First-principles data

Within PBE, a neutral Cr vacancy in CrMoCN (space group Pmm2) (32-atom cell, from the pure elements) is found to have a formation energy of 2.78 eV.
A neutral O vacancy (site 5 of 6) in monoclinic Al$_3$GaO$_6$ (space group Cm, no. 8) (40-atom cell, chemical potentials of the pure elements) was studied in PBEsol (remark: doubtful: it includes the strain energy of another functional's geometry), where its formation energy equals 6.55 eV.
Neutral In on the P site in tetragonal In$_2$PAs (space group P$\bar{4}$m2, no. 115) (32-atom cell, chemical potentials of the pure elements) was studied in revPBE+D3(BJ) (remark: doubtful: it includes the strain energy of another functional's geometry), where its formation energy equals 2.29 eV.
Within rev-vdW-DF2, a neutral Ge-on-Te antisite (3-fold site) in SnGe3Se2Te2 (space group R3m) (32-atom cell, from the pure elements) is found to have a formation energy of 1.33 eV.
Within AM05, a neutral As vacancy (next to 4 Ga) in tetragonal Ga$_4$AlAs$_5$ (space group I$\bar{4}$, no. 82) (40-atom cell, chemical potentials of the pure elements) (remark: doubtful: it includes the strain energy of another functional's geometry) is found to have a formation energy of 3.40 eV.
A neutral N vacancy in tetragonal boron nitride (BN) (space group I$\bar{4}$m2, no. 119) (biaxially strained by -2% in the (001) plane, supercell of 32 atoms, nitrogen-rich) was studied in PET-OMat-S (machine-learned potential), where its formation energy equals 5.25 eV.
Within rev-vdW-DF2, a neutral Zr vacancy in ZrW2 (space group Fd-3m) (24-atom cell, W-rich) is found to have a formation energy of 6.11 eV.
Within PBEsol, a neutral Se-on-S antisite (next to 1 Nb and 2 W) in a sheet of NbWS2Se2 (36-atom cell, from the pure elements) is found to have a formation energy of 0.38 eV.
A neutral O interstitial in Au (space group Fm-3m) (27-atom cell, from the pure elements) was studied in PBEsol (remark: doubtful), where its formation energy equals 1.89 eV.
A neutral H interstitial defect in hexagonal NbWSe$_4$ (space group P$\bar{6}$m2, no. 187) (24-atom cell, chemical potentials of the pure elements) was studied in optB88-vdW (remark: doubtful: it includes the strain energy of another functional's geometry), where its formation energy equals -0.64 eV.
A neutral Ge vacancy (site 5 of 6) in trigonal SnSi$_5$Ge$_6$ (space group P3m1, no. 156) (36-atom cell, chemical potentials of the pure elements) was studied in PBEsol, where its formation energy equals 2.80 eV.
A neutral O vacancy (site 2 of 4) in monoclinic SnSi$_3$O$_8$ (space group C2, no. 5) (24-atom cell, chemical potentials of the pure elements) was studied in SCAN (remark: doubtful: it includes the strain energy of another functional's geometry), where its formation energy equals 5.49 eV.